{"formula": "ruthenium metal (Ru)", "sg": "P63/mmc, hexagonal", "case": "interstitial-interstitial C–H complex, 96-site supercell, C–H distance 2.39 Å, 3 shared host neighbors, C coordinated by 6 Ru and H by 6 Ru", "xc": "RPBE on rescaled r2SCAN geometries", "remark": "not checked against measurements", "binding energy of the complex (positive if association is favoured) [eV]": -0.112}
{"formula": "NiSi", "sg": "Pnma", "case": "C-C pair (C off-centre on a vacant Ni site), MnP type structure, 96-site supercell, 3.23 Å apart, on lattice sites 3.34 Å apart, sharing 1 host neighbour, each C beside 4 Si and 1 Ni", "xc": "RPBE on rescaled r2SCAN geometries", "remark": "not checked against measurements; may include binding to the vacancy beside C; the interaction reaches far, so further shells and periodic images may matter", "binding energy of the complex (positive if association is favoured) [eV]": -0.050}